According to GGA-PBE, the potassium tin arsenide KSnAs (P6₃mc) has a mass density of 3.94 g/cm³ and a cohesive energy of the solid of 2.74 eV per atom.
At the r2SCAN meta-GGA level, HfFe6Ga6 (C2/m) shows a mass density of 8.62 g/cm³, an E_hull (compound itself excluded from the hull) of 16 meV per atom, a cohesive energy of the solid of 4.18 eV per atom and a total density of states (TDOS) at EF of 0.41 per eV per atom.